Calculated properties

At the PBEsol level, the (100) face of tetragonal LaRh₂Si₂ in I4/mmm (6.1 Å thick) shows a surface energy of 1.8 J m-2.

At the r2SCAN+SOC level, the (10-10) face of hexagonal VMoSi in P-62m (23.0 Å thick) (remark: doubtful: it includes the strain energy of another functional's geometry) shows a surface energy of 2.6 J m-2.

At the HSE06 level, the (010) face of monoclinic CsHgBrI₂ in P2₁/m (10.1 Å thick) shows a surface energy of 0.0 J m-2.

According to PBEsol, the (11-20) face of rhombohedral Cr₂GaC in R3m (5.6 Å thick) has a surface energy of 2.7 J m-2.